At the band alignment (HSE06, as a correction to r²SCAN) level, lanthanum metaborate(001) surface (C2/c) (against: Si) shows a barrier for electrons from silicon by HSE06 of 4.00 eV, a barrier for holes from silicon by HSE06 of 2.26 eV and a limiting barrier from silicon by HSE06 of 2.26 eV.